L12 YPd3 / r2SCAN / mass per unit volume 9.87 g/cm³ / decomposition energy (negative if stable) -109 meV per atom / cohesive energy of the solid 4.99 eV per atom / total density of states (TDOS) at E_F 0.31 per eV per atom
monoclinic Pb3(CN2)S2 (C2/m) / r2SCAN+rVV10 / mass per unit volume 6.80 g/cm³ / cohesive energy of the solid 4.31 eV per atom
cubic LiZn6Al (Fm-3m) / PBE / mass per unit volume 5.88 g/cm³ / decomposition energy (negative if stable) 35 meV per atom / cohesive energy of the solid 1.52 eV per atom / total density of states (TDOS) at E_F 0.29 per eV per atom
NbRu2Zn (Fm-3m) / PBEsol / mass per unit volume 10.49 g/cm³ / total density of states (TDOS) at E_F 0.88 per eV per atom
SrCdSnSe4 (Ama2) / r2SCAN+rVV10 / mass per unit volume 5.17 g/cm³ / decomposition energy (negative if stable) -2 meV per atom / cohesive energy of the solid 3.59 eV per atom; vs expt.: SrCdSnSe4 (orthorhombic): density = 5.196 g/cm³ (X-ray density)
tetragonal Li2Hg2In (P4/mbm) / r2SCAN / mass per unit volume 8.80 g/cm³ / cohesive energy of the solid 1.61 eV per atom / total density of states (TDOS) at E_F 0.317 per eV per atom
orthorhombic Tl2PdS2 (Pbam) / r2SCAN+rVV10 / mass per unit volume 8.24 g/cm³ / decomposition energy (negative if stable) 13 meV per atom / cohesive energy of the solid 3.49 eV per atom
monoclinic SbSeCl (P2_1/m) / r2SCAN+D4 / mass per unit volume 4.26 g/cm³
tetragonal Sr2CaSi3P6 (I-42d) / r2SCAN+rVV10 / mass per unit volume 3.02 g/cm³ / decomposition energy (negative if stable) 27 meV per atom / cohesive energy of the solid 4.31 eV per atom
orthorhombic NaLi4CuN2 (Immm) / r2SCAN / mass per unit volume 2.55 g/cm³ / cohesive energy of the solid 2.93 eV per atom
tetragonal Na3TlSe (P4/nmm), non-spin-polarized / r2SCAN+rVV10 / mass per unit volume 4.44 g/cm³ / cohesive energy of the solid 2.43 eV per atom / total density of states (TDOS) at E_F 0.312 per eV per atom
D024 TiPt3 / r2SCAN / mass per unit volume 17.44 g/cm³ / decomposition energy (negative if stable) -65 meV per atom / cohesive energy of the solid 6.35 eV per atom / total density of states (TDOS) at E_F 0.24 per eV per atom
K2Na(BF4)3 (P213) / r2SCAN+rVV10 / mass per unit volume 2.26 g/cm³ / decomposition energy (negative if stable) 46 meV per atom / cohesive energy of the solid 5.02 eV per atom
trigonal titanium(IV) sulfide (TiS2) (P-3m1) / r2SCAN / mass per unit volume 1.55 g/cm³ / decomposition energy (negative if stable) 19 meV per atom / cohesive energy of the solid 5.01 eV per atom; vs expt.: TiS2 (CdI2 type, P-3m1): cohesive energy = 326.2 kcal/mol; TiS2 (hexagonal, P-3m1): density = 3.22 g/cm³
monoclinic Zr3AsSe3 (Cm) / r2SCAN / mass per unit volume 6.01 g/cm³ / decomposition energy (negative if stable) 71 meV per atom / cohesive energy of the solid 5.38 eV per atom / total density of states (TDOS) at E_F 0.41 per eV per atom
cubic LaAuPb (F-43m) / r2SCAN / mass per unit volume 10.28 g/cm³ / total density of states (TDOS) at E_F 0.01 per eV per atom